| Compound | Case | Functional | Remark | ¹¹⁵In quadrupolar coupling constant C_Q [MHz] |
|---|---|---|---|---|
| amorphous InGaZnO4 (cooled at 270 K/ps) | In atom (bonded to 6 O at 2.06 to 2.38 Å), defect-free, quenched sample 1 | r2SCAN with semicore states | such values missed their lab check, which had only other elements; a learned potential made the glass | -197 |